Simulation summary

ZrSSe(Se-Zr-S)/SnS<sub>2</sub> on sliding AbC AbC → AbC BcA, ZrSSe on top and its atoms listed from the bottom, sites lettered from the bottom, anions in capitals, strained to a common lattice; r2SCAN+rVV10 (remark: not checked against measurements); interlayer binding energy (AbC AbC stacking) 16.81 meV/Å^2; barrier for layer sliding away from the AbC AbC registry 22.58 meV per unit cell; sliding barrier per area out of AbC AbC stacking 1.912 meV/Å^2; interlayer slip barrier from AbC BcA stacking 9.31 meV per unit cell; maximum lateral shear stress between the layers, starting from AbC AbC stacking 410 MPa
6-layer stack of BN in Ab Bc Ca Bc Ca Bc stacking, sites lettered from the bottom, anions in capitals; r2SCAN+rVV10 (remark: not checked against measurements); interlayer binding energy per interface 21.71 meV/Å^2